rev-vdW-DF2//r²SCAN+rVV10 gives the reaction O-H* + MoOF4 → O-MoOF3* + HF at a full inhibitor layer of (dimethylamino)trimethylsilane (bound by SiMe3(NMe2) + H* → SiC3H9* + C2H7N; 2.8 per nm²), less one molecule per cell, on amorphous SiO2 film surface with an areal OH density of 4.1/nm² (supercell area of 1.45 nm²) (remark: not checked against measurements; one patch of a glass that a learned potential made; the slab has a lower form) a transition-state energy relative to the separated reactants of 0.32 eV, an activation energy from the adsorbed state of 0.95 eV, an E_TS(inhibited) − E_TS(uninhibited), each at its best site of 0.76 eV, a reaction energy from the separated reactants to the adsorbed products of -0.38 eV and a ΔE_r for non-interacting reactants going to non-interacting products of 0.23 eV.